Computed values

Compound; Symmetry; System; Method; Result
CaFeSb2O6; R3, rhombohedral; -; PBEsol+SOC; "largest local spin magnetic moment μ_spin 3.607 Bohr magnetons; largest magnitude of the atomic orbital moment μL 0.077 Bohr magnetons"
famatinite-type In3GaAs4; -; -1.5% strain applied along the [001] axis; PET-OMat-S (machine-learned potential); "strain-induced change in total energy 0.888 meV/atom; σ (uniaxial, tension positive) -0.689 GPa"
Hf5ZrC2P2; Amm2; -; DFT (PBEsol); average DOS within approximately ±0.2 eV of the Fermi level 0.340 states/eV per atom
TiW2O8; P-3m1, trigonal; -; MACE-MPA-0+D3(BJ) (machine-learned potential); lowest ω_opt(Γ) (< 0 if imaginary) 43.73 1/cm